DFT results

InGa2Al2P5 (Imm2); MN12-SX; theoretical minimum direct band gap 2.058 eV
MgZnSe2 (P-4m2), 2 GPa; HSE06+BSE; index of refraction n at a wavelength of 589 nm accounting for electron-hole attraction 2.635
KCaCO3F (P-6m2); RPA@r²SCAN; E_f -2.61 eV per atom
hafnium zirconate (HfZrO4) (I-4m2); revTPSS; theoretical minimum direct band gap 4.413 eV
D022 NbNi3; PET-OMat-S (machine-learned potential) (remark: without LO-TO splitting); highest-frequency Γ mode without LO–TO splitting 238 cm^-1
Na2SiN2 (C2/m); GAM (remark: doubtful); hole effective mass mh* harmonically averaged over directions 2.311 m_0
CuAu4Sn (C2/m); r²SCAN (remark: doubtful: the cell and its end members may not have kept one structure); energy of mixing ΔE_mix (reference states: Cu5Sn and Au5Sn, both in space group C2/m) -25.28 meV per atom
Ba2RuTlO6 (Fm-3m); r²SCAN (remark: not the ground state); maximum local spin moment 1.777 μB
AlB3N4 (P-43m), -1.5% [110] uniaxial strain; GFN1-xTB (tight binding); atomic volume 7.2 A^3/atom
GaAl2P3 (Pmn21); r²SCAN; lowest zone-center optical phonon frequency (negative if imaginary) 86.57 cm^-1; average lattice thermal conductivity at 300 K 41.25 W/m-K; average lattice thermal conductivity of the isotopically pure crystal at 300 K 42.07 W/m-K
Ti2Ru3Sb2 (R3m); optB88-vdW (remark: doubtful: it includes the strain energy of another functional's geometry); E_f -0.41 eV per atom
Zr4GaSi (I422); HSE; bulk modulus 122 GPa